First-principles data

- clean 2×1-reconstructed Si(001) surface, band of the scissor of SiH2 bonded to Cl and Si (one mode per cell) at the reacting site after the step SiH3Cl(g) → SiH2Cl* + H* (at the two atoms of one dimer (bare Si and bare Si)), A_cell = 2.4 nm²: rev-vdW-DF2 (remark: the product may have lower forms) harmonic normal-mode frequency 895 1/cm